DFT results

Calculations on Ge substituting for Ti at the unstable stacking fault for 1/3[-12-10] slip on (10-10) in Ti (P6_3/mmc) with r²SCAN (remark: this method probably overstates the magnetism) yield a nearest-neighbour distance of Ge at the site closest to the fault plane of 2.739 Å and a nearest-neighbor distance of Ge far from the fault of 2.812 Å.

With r²SCAN, we obtain for Ga-site Ge at a full basal ⟨a⟩ screw dislocation in GaN (P6_3mc) (Burgers vector 1/3⟨11-20⟩, line along ⟨11-20⟩, core structure: shuffle set, in the middle of a six-membered ring, one defect per 12.7 Å of line) a shortest interatomic distance from Ge in the bulk crystal (charge state +1) of 1.88 Å and a Löwdin partial charge of Ge in the bulk for the +1 charge state of 1.26 e.